Computed values

Compound, Space group, System, Theory, Result
NbCoAl, "P-62m, hexagonal", -, PBEsol, ρ 7.093 g/cm3; mean NN distance 2.481 Å; lattice parameter a 6.634 Å; cell length c 3.295 Å; avg. NN distance at the Nb site (13 neighbors) 2.825 Å
Ta2Nb5, I4/mmm, -, r2SCAN, volume per atom 18.0 A^3/atom
Rb2TiClBr5, "I4mm, tetragonal", in the unit cell of Rb2ZrClBr5, HSE06, E_onset (α = 10 μm⁻¹) 3.188 eV; reflectance at 589 nm 10.71 %; optical constant n at 589 nm 1.973; extinction coefficient at 589 nm 0.000; optical constant n at 193 nm 2.038; extinction coefficient at 193 nm 0.398
Tl2MnSiTe4, "I-42m, tetragonal", -, GAM, largest single-site spin moment (m_max) 4.407 Bohr magnetons